Simulation summary

PtSrBa (110) in F4̄3m, 10.5-Å-thick slab / DFT-r2SCAN / work function φ 2.28 eV
GdMg₃ (110) in Fm3̄m, 7.7-Å-thick slab / DFT-r2SCAN (remark: not the ground state) / work function φ 3.71 eV
V₃S₂, Ti on the vanadium site (13-fold site) in a sheet, 6.67% Ti-doped / DFT-PBEsol (remark: doubtful) / work function φ 4.36 eV
ordered IrIn₀.₂Al₀.₈ (110) in P4/mmm, 8.4-Å-thick slab / DFT-HSE06 / work function φ 5.02 eV